Computed values

formula & symmetry & system & functional & remark & result \\
\hline
SrHfTe6 & - & nanosheet & DFT-r2SCAN & doubtful: it includes the strain energy of another functional's geometry & E_f -0.7 eV atom⁻¹ \\
antifluorite potassium selenide & Fm-3m, no. 225 & biaxially strained by +3% in the (001) plane, cell otherwise fixed & DFT-r2SCAN & - & energy relative to the unstrained structure 7.977 meV atom⁻¹; direction-averaged in-plane stress σip (positive for tension) 1.115 GPa \\
LiBiTeO6 & Imma, no. 74 & (001) biaxial strain, ε = +0.5% & DFT-r2SCAN & - & lattice parameter along the a axis 7.317 Å; unit-cell edge length b 7.377 Å; length of lattice vector c 10.35 Å; calculated density 5.228 g/cc; avg. NN distance rNN 2.010 Å; shortest O–neighbor distance in the first coordination shell 1.911 Å \\
BaCaCu2O4 & Amm2, no. 38 & P = 4 GPa & DFT-PBE & - & maximum distance from Ca to its first-shell neighbors 2.693 Å; (V − V0)/V0 -4.595 % \\
BiAsSeTe2 & R3m, no. 160 & - & DFT (LDA) & - & lowest ω_opt(Γ) (< 0 if imaginary) 50.03 cm-1 \\
ω-zirconium & P6/mmm, no. 191 & - & PBE+SOC & - & D(E) averaged from about 0.2 eV below to about 0.2 eV above EF 0.948 states/eV per atom; mean Fermi speed 3.425 10⁵ m/s \\
Fe2CoAl & P4/mmm, no. 123 & - & DFT-PBEsol & - & E_f -0.1 eV atom⁻¹ \\
CoNiCu2 & P3m1, no. 156 & - & PET-OMat-S (machine-learned potential) & - & shear modulus (VRH average) 68.17 GPa; Young's modulus (Voigt–Reuss–Hill average) 180.0 GPa; c11 277.1 GPa; c12 133.0 GPa; c13 95.32 GPa; c33 303.3 GPa \\